Simulation summary

DFT-r2SCAN run on a-InGaZnO (In:Ga:Zn = 2:1:1), In atom (bonded to 6 O; 3.20 Å from the defect) at interstitial H (charge +1; as a hydroxyl; nearest metals Ga at 2.3 Å, In at 2.6 Å, In at 2.8 Å, Ga at 3.1 Å and In at 3.2 Å) (remark: such values missed their lab check, which had only other elements; a learned potential made the glass; includes a lasting rearrangement of the glass) finished: ¹¹⁵In C_Q = -215 MHz, quadrupolar asymmetry = 0.62
HISS run on wurtzite aluminum nitride, V(N)–Ca(Al) center, net spin moment: 0 μB for charge +2, 1 μB for charge +1 finished: offset ΔQ of the potential energy curve minima for charge states +2 and +1 = 2.61 amu^½ Å, maximum ionic displacement between the +2 and +1 charge states = 0.31 Å
BEEF-vdW on rev-vdW-DF2 geometries run on pristine Ta(110), ordered monolayer of the sulfonic acid C18H38O3S (R-SO3H → RSO3* + ½ H2, R = octadecyl), molecular coverage 4.35 nm⁻², 1 per periodic cell (remark: this kind of calculation missed its lab check; such changes were mostly too negative; its size may be too small, as electrons can leak through the layer) finished: WF shift vs. uncoated substrate = -3.25 eV
rev-vdW-DF2 run on NH2NH on EtCp-precovered Ru(10-15) (1.8 EtCp/nm²), 1.69 nm² surface supercell (remark: this method missed its lab check on clean surfaces; the clean surface was searched harder than the layer; the clean surface's cell may differ in width) finished: change in E_ads with respect to the pristine surface (positive = less strongly bound) = 0.20 eV
DFT-r2SCAN run on GaAl3P4 in P-43m, interstitial N, an ordered alloy finished: nearest-neighbor N-P distance (charge state +2) = 1.65 Å, nearest-neighbor N-P distance (charge state 0) = 1.66 Å, nearest-neighbor N-P distance (charge state -1) = 1.71 Å
r2SCAN on HSE06 geometries run on α-Al2O3 in R-3c, Ru on Al's site, charge +2, spin 3/2, about C3 symmetry, nucleus: Al with 6 O at 1.80 to 2.08 Å, 2.74 Å from the atom with the most spin (remark: the isotropic part lacks core polarization) finished: ²⁷Al Fermi contact coupling A_iso = 1.04 MHz, b(²⁷Al) = (A_∥ − A_iso)/2 = 0.81 MHz
DFT-r2SCAN run on an extra Ti atom in organosilicate glass (SiCOH) with one methyl group to each Si, charge +1, Fermi level at mid-gap, mean over cells' lowest sites (remark: not checked against measurements; the glass is a bond-switching model) finished: solution energy referenced to bulk Ti = 1.67 eV, solution energy relative to a free Ti atom = -2.97 eV
DFT-HSE06 run on N substituting for O near the a-Al2O3/a-InGa3Zn2O8 interface, interface 1, depth 2.5 Å into a-InGa3Zn2O8, CN(Ga) = 2, CN(Zn) = 2 (remark: one site in one model; a metastable level; the glass itself may hold the carrier; includes a wider rearrangement of the stack; not converged with the cell's size; an unsure charge correction; this method missed its lab check) finished: +4/+3 CTL referenced to the VBM of amorphous Al2O3 = 2.14 eV, E_CBM(a-Al2O3) − ε(+4/+3) = 3.29 eV, +3/+2 CTL referenced to the VBM of amorphous InGa3Zn2O8 = 1.98 eV, E_CBM(a-InGa3Zn2O8) − ε(+3/+2) = 0.88 eV, +3/+2 CTL referenced to the VBM of amorphous Al2O3 = 1.74 eV, E_CBM(a-Al2O3) − ε(+3/+2) = 3.70 eV
HSE06 on r2SCAN geometries run on amorphous oxide of In and Zn in the atomic ratio 5:1, O atom (bonded to 2 In and 2 Zn at 1.97 to 2.27 Å), non-defective cell, melt-quench realization 3 (remark: such values missed their lab check; a learned potential made the glass) finished: oxygen-17 quadrupolar coupling C_Q = -2.70 MHz
r2SCAN ΔSCF on r2SCAN+rVV10 geometries run on amorphous SiO2 with 4.1 OH per nm², C atom (in C4H12NSi; bonded to 3 H and N; one of 2 alike) of the adsorbed product of the step O-H* + SiMe2(NMe2)2 → O-SiMe2(NMe2)* + HNMe2, coverage 0.69 per nm² (remark: not checked against measurements; one small patch, and a learned potential made the glass; the surface is metastable, as it has a lower form; the product may have lower forms) finished: C 1s core-level binding energy minus that of C bonded to 3 H and one N in SiMe2(NMe2)2(g) = 0.21 eV
PBEsol ΔSCF on r2SCAN+rVV10 geometries run on 2×1-reconstructed Ge(100) slab with both atoms of every dimer singly H-terminated, Mo atom (in Cl2MoO2; bonded to 2 O and 2 Cl, and to Ge of the surface) of reacted MoO2Cl2 (inserted into a surface Ge-Ge bond), adsorbed at a surface density of 0.78 × 10¹⁴ per cm² (remark: not checked against measurements; other products may be lower; less sure, as electrons probably drifted into a level that the hole pulls down; less sure for a transition metal in a compound) finished: Mo 3d5/2 core-level shift relative to Mo bonded to 2 O and 2 Cl in gas-phase MoO2Cl2 = -3.83 eV
harmonic transition-state theory on RPBE//rev-vdW-DF2 run on the reaction ZrHCpCl2* + H* → ZrCpCl2* + H2* on Al-terminated D023-ZrAl3(110) finished: log10(k_rev/s⁻¹) at 300 °C, per site at unit coverages = 2.1
r2SCAN+rVV10//rev-vdW-DF2 run on loss of one F atom from adsorbed MoF5 to the Mo(110) surface, leaving MoF4* and F*, at a CH3 precoverage of 7.1 per nm², 1.12 nm² surface supercell (remark: the same calculation in rev-vdW-DF2 missed its lab check on clean surfaces' barriers; the layer rearranges into a higher form than its reference, and a lower one may exist; the barrier may be too high, as the path starts above the reactants' lowest state) finished: intrinsic activation energy of the surface step, from the adsorbed reactant = 0.57 eV
DFT-r2SCAN run on a-InGaZnO (In:Ga:Zn = 1:4:1), Ga atom (bonded to 4 O; 3.11 Å from the defect) at interstitial H (charge +1; as a hydroxyl; nearest metals Ga at 2.3 Å, Zn at 2.4 Å, Zn at 2.4 Å, Ga at 2.7 Å and Ga at 3.0 Å) (remark: such values missed their lab check; a learned potential made the glass) finished: gallium-71 quadrupolar coupling C_Q = -12.4 MHz, quadrupolar asymmetry = 0.88
transition-state theory with Eckart tunneling on ωB97M-V//ωB97X-D3(BJ) run on gas-phase protolysis MoCp2Cl2 + HCOOH → Mo(HCOO)Cp2Cl + HCl (remark: this method missed its lab check on rates; spin-contaminated) finished: decadic logarithm of the reaction rate constant in cm³ per molecule per second at 100 °C in the high-pressure limit = -26.1, decadic logarithm of the reaction rate constant in cm³ per molecule per second at 200 °C in the high-pressure limit = -23.8, decadic logarithm of the reaction rate constant in cm³ per molecule per second at 300 °C in the high-pressure limit = -22.3, decadic logarithm of the reaction rate constant in cm³ per molecule per second at 400 °C in the high-pressure limit = -21.2
RPBE//r2SCAN+rVV10 run on clean (100) surface of NiO, ligand transfer O* + SOCl2 → O-SOCl* + Cl*, which hands Cl to a top Ni atom (originally bonded to 5 O), surface unit cell of 1.38 nm² (remark: not checked against measurements; a higher saddle may lie on the way; the saddle covers only a later part of the step; the saddle covers only part of the step; the saddle may be that of another motion) finished: reverse activation energy = 0.10 eV
DFT-HSE06 run on Hf0.5Zr0.5O2 with the monoclinic P21/c structure and dual cation substitution by La (6.25%) and W (3.12%), fully relaxed, single Zr15Hf14La2WO64 SQS (remark: not checked against measurements) finished: computed energy gap (counting any defect levels) = 4.13 eV
DFT (LDA) run on Ga-doped antipolar orthorhombic Pbca ZrO2 with 12.5% Ga on the cation sites and 3.12% charge-compensating O vacancies on the O sites, Zr28Ga4O62 SQS supercell, one configuration, matched to the polar phase's (001) plane at -2% biaxial strain, own lowest-energy orientation (remark: not checked against measurements) finished: short lattice constant of the pseudocubic cell = 4.902 Å, intermediate pseudocubic lattice parameter = 5.087 Å, longest pseudocubic lattice constant = 5.167 Å
r2SCAN+rVV10 run on Br-covered Si(001)-2×1, neutral Sb atom on Si's site, surface cell area 2.36 nm² finished: mean bond distance from Sb in the top atomic layer to neighbouring host atoms = 2.65 Å, mean distance from Sb in the second atomic layer to its bonded host neighbours = 2.59 Å, average Sb bond length to host neighbours, layer 3 (between dimer rows) = 2.58 Å, mean bond length of Sb to its host neighbors in the third layer below a dimer row = 2.56 Å, mean Sb–host bond distance at a fourth-layer site between the dimer rows = 2.58 Å, average length of the Sb–host bonds in the fourth atomic layer, directly beneath a dimer row = 2.54 Å
rev-vdW-DF2 run on the reaction Si3H8* → SiH3SiH2SiH2* + H* on Si-terminated PtSi(011) (axes b < a < c) precovered with 6.3 Cl per nm², 1.58 nm² cell (remark: not checked against measurements; the surface itself rearranges) finished: energy change of the surface reaction, each species adsorbed on its own = 0.16 eV
DD-RSH-CAM run on B1 lead selenide, Bi(Pb) finished: nearest-neighbor Bi-Se distance (charge state +1) = 2.94 Å, distance of the Bi atom from the lattice site, charge +1 = 0.01 Å
RPBE//rev-vdW-DF2 run on Sc(Me-amd)Cp2 adsorbed on Sc/Si-terminated ScSi(010) (axes c < a < b), Me-amd: N,N'-dimethylacetamidinate (remark: the same calculation in rev-vdW-DF2 missed its lab check; an adsorbate's ring lies on the surface, and has nearly left its metal; some starts fell apart, so it may be short-lived) finished: adsorption energy E_ads (negative = bound) = 0.06 eV, energy of formation from Sc(s), CH4(g), NH3(g) and H2(g) = 15.14 eV
r2SCAN ΔSCF on HSE06 geometries run on a-ZrO2-coated a-Al2O3, O atom (bonded to 3 Zr at 2.06 to 2.29 Å; 3.2 Å from the defect's centre; 5.8 Å into the amorphous ZrO2 from the other interface) at an O vacancy (charge +1; spin moment 1 μB; 5.7 Å into the amorphous ZrO2 from the interface) in a stack (remark: atoms' shifts narrowly missed their lab check; one small model of the interface; the mean of any spin-split line) finished: defect-induced shift in the O 1s binding energy of the same atom = 0.09 eV
DFT-r2SCAN run on bixbyite In2O3 in Ia-3, Mg on In's site next to a vacancy of In, in its lowest form at each charge (remark: the supercell may bias an open shell's anisotropy; not checked against measurements) finished: lowest eigenvalue of the elastic dipole tensor in charge state 0 (positive for lattice expansion) = -3.8 eV, second-largest principal component of the elastic dipole tensor for charge state 0 (positive if the defect expands the lattice) = -2.4 eV, maximum eigenvalue of the elastic dipole tensor P_ij for q = 0 (positive = expansive) = 3.0 eV
DFT-HSE06 run on HfO2/SiO2 on Si0.75Ge0.25(001) strained to Si, Si atom (bonded to 1 H at 1.47 Å, 2 Si at 2.34 to 2.35 Å and 1 Ge at 2.38 Å; bonded to the added H; 4.6 Å into the Si0.75Ge0.25 from the Si0.75Ge0.25/SiO2 interface at the channel's upper face) at a Si vacancy with added 4 H (charge 0; 3.0 Å into the Si0.75Ge0.25 from the Si0.75Ge0.25/SiO2 interface at the channel's upper face) in a stack (remark: one small model of the interface; the alloy is an ordered stand-in) finished: ground-state intrinsic atomic orbital charge q_IAO of Si = 0.13 e
r2SCAN ΔSCF run on metal–insulator–metal stack of o-Hf0.5Zr0.5O2 and two W(001) contacts, enriched in oxygen by 6.0 atoms per nm², Zr atom (bonded to 7 O at 2.06 to 2.28 Å; bonded to the added O; 2.7 Å into the orthorhombic Hf0.5Zr0.5O2 from the electrode's outer plane that the polarization points towards) at interstitial O (1.9 Å into the orthorhombic Hf0.5Zr0.5O2 from the electrode's outer plane that the polarization points towards) in a stack (remark: atoms' shifts narrowly missed their lab check; one small model of the interface; the stack has a lower, rebuilt form; includes a wider rearrangement of the stack; a final state screened by an electron from the metal, up to 1 eV under the poorly screened one; the oxide's binding energies are probably too high) finished: Zr 3d binding-energy shift from gaseous ZrF4 (Fermi-level reference for the solid, vacuum-level reference for the gas) = -9.34 eV
transition-state theory on rev-vdW-DF2//r2SCAN+rVV10 run on bare Co(0001) surface, reaction Br* + H* → HBr (ligand's removal by adsorbed hydrogen; following HBr → Br* + H*), surface cell area 0.84 nm² (remark: not checked against measurements; a higher saddle may lie on the way; a lower path may exist; the products lie above the transition state) finished: log10 of k in 1/s for the activated step at a temperature of 100 °C = -11.9, log10 of k in 1/s for the activated step at a temperature of 200 °C = -6.4, log10 of k in 1/s for the activated step at a temperature of 300 °C = -2.7, log10 of k in 1/s for the activated step at a temperature of 400 °C = -0.1
DD-r2SCAN run on rock-salt magnesium oxide, Hg(Mg), net spin moment: 1 μB for charge -1, 0 μB for charge -2 (remark: such values missed their lab check) finished: luminescence band width at 0 K for capture of a hole by the defect with charge -2 = 0.71 eV
PBE0-D3(BJ) on r2SCAN+rVV10 geometries run on hydrogenated amorphous silicon, with 10% H (modelled as H12Si108), reaction Si-Si + HBr → Si-Br + H-Si of one molecule with one Si-Si bond, at one 2.29 Å bond picked as typical, with the attacked Si bonded to 1 H and 3 Si, and the leaving Si to 4 Si at angles of 103°, 113° and 123° to the bond (remark: barely checked against measurements; a learned potential made the glass; some cells of the glass have a lower form; probably about 0.2 eV too low, to judge by coupled cluster on molecules; the attacked bond doesn't fully break) finished: ΔE‡ (relative to the separated gas molecule and glass) = 0.88 eV
RPBE on rescaled r2SCAN geometries run on niobium (Nb) in #229, unsupported Ø 0.46 nm nanowire with [100] axial orientation, made, 3 atoms per period (remark: functionals differ widely on its moments) finished: largest local magnetic moment on any atom = 0.00 μ_B
RPBE//rev-vdW-DF2 run on reaction RuCp2* → Ru(Cp)* + (Cp)* on Al-terminated RuAl(100) precovered with 16.1 H per nm², 1.61 nm² surface supercell (remark: the saddle is mainly another motion than the bond's breaking) finished: intrinsic activation energy of the surface step, from the adsorbed reactant = 1.64 eV
r2SCAN+rVV10 run on substrate-free film of 6 cation layers cut parallel to (0001) from a wurtzite-type ZnO crystal (P63mc), 2×2 cell (36 Å²), adsorbed ion pairs at 3 per cell, F⁻ on the positive face, H⁺ on the negative face (remark: not checked against measurements) finished: average net cation charge from Bader analysis in cation layer 1, counted from the face with positive bound charge = 1.39 e, average net cation charge from Bader analysis in cation layer 2, counted from the face with positive bound charge = 1.27 e, average net cation charge from Bader analysis in cation layer 3, counted from the face with positive bound charge = 1.26 e, average net cation charge from Bader analysis in cation layer 4, counted from the face with positive bound charge = 1.26 e, average net cation charge from Bader analysis in cation layer 5, counted from the face with positive bound charge = 1.25 e, average net cation charge from Bader analysis in cation layer 6, counted from the face with positive bound charge = 1.24 e